Simulation summary

formula, space group, functional, r2SCAN gap with the coupling [eV]
IKO₆Ti, P312, r2SCAN + SOC, 2.58